Simulation summary

Q: What does r2SCAN give for Ti<sub>5</sub>Sb [P-62m, no. 189]?
A: The unscreened Drude plasma energy is 2.66 eV, the lowest of the three principal unscreened plasma energies is 2.31 eV, the position of the lowest plasmon resonance is 17.89 eV, the opaque-surface solar absorptance α<sub>sol</sub> is 41 %, the visible light transmission (VLT) through a 10 nm film is 18 % and the spectral width of the hyperbolic regime is 0.00 eV.

Task: estimate the r2SCAN result for Ti<sub>6</sub>MnTe<sub>2</sub> [P-62m, no. 189].
Answer: unscreened Drude plasma energy 2.24 eV, lowest of the three principal unscreened plasma energies 1.55 eV, position of the lowest plasmon resonance 18.00 eV, −ε<sub>1</sub>/ε<sub>2</sub> at 633 nm 0.05, opaque-surface solar absorptance α<sub>sol</sub> 43 % and visible light transmission (VLT) through a 10 nm film 23 %